Calculated properties

compound & system & functional & remark & BE(Al 2p3/2) relative to the Fermi edge with single-line experimental calibration [eV] & Al 2p3/2 chemical shift referenced to the substrate's own Al 2p3/2 line [eV] & initial-state term of ΔE$_B$(Al 2p3/2) relative to the substrate line [eV] & relaxation contribution to the Al 2p3/2 chemical shift with respect to the substrate peak [eV] \\
\hline
bare Al(111) & surface Al atom (bonded to 9 Al, and to O of the adsorbate; 0.1 Å above the adsorbate-free surface's top heavy atom) beside reacted RuO4 (split into O3Ru (on Al) and O (on Al)), coverage 0.91 per nm² & r²SCAN ΔSCF on r²SCAN+rVV10 geometries & its lab check passed, but had no case like this; other products may be lower & 73.18 & 0.53 & 0.49 & 0.04 \\